DFT results

Compound	Symmetry	System	observed	Functional	Remark	Result
TiZrCr2N4	Pmm2	+1.5% strain applied along the [010] axis	-	PBE	-	density of states within about 0.2 eV of the Fermi level 0.275 states/eV per atom; spin polarisation near the Fermi level -43.40 %; largest spin moment on one atom 2.403 μB
L12 InLa3	-	biaxial ε_∥ = -2%, (110) plane	-	r²SCAN	-	density of states within about 0.2 eV of the Fermi level 1.327 states/eV per atom; energy relative to the unstrained cell 5.831 meV/atom; mean in-plane stress, positive in tension -1.549 GPa
VNb2Ti2N5	R3m	biaxial ε_∥ = +1.5%, (0001) plane	-	PBEsol	-	density of states within about 0.2 eV of the Fermi level 0.486 states/eV per atom
Fe4N	P-43m	-	Fe4N (γ', Pm-3m): ordered moment = 2.01 μB (for Fe, Fe(II) face-centre site, neutron or hyperfine field)	AM05	-	density of states within about 0.2 eV of the Fermi level 1.300 states/eV per atom; spin polarisation near the Fermi level -42.77 %; largest spin moment on one atom 2.160 μB
C15 Laves phase BaPd2	Fd-3m	-	-	RPBE	doubtful	density of states within about 0.2 eV of the Fermi level 0.251 states/eV per atom
HfZrGe2Si2	C2	-	-	WC	-	density of states within about 0.2 eV of the Fermi level 0.313 states/eV per atom
Zr2NTe	Pmm2	-	-	PBE	-	density of states within about 0.2 eV of the Fermi level 0.585 states/eV per atom
WNbS4	P-6m2	-	-	PBE+D3(BJ)	-	density of states within about 0.2 eV of the Fermi level 0.423 states/eV per atom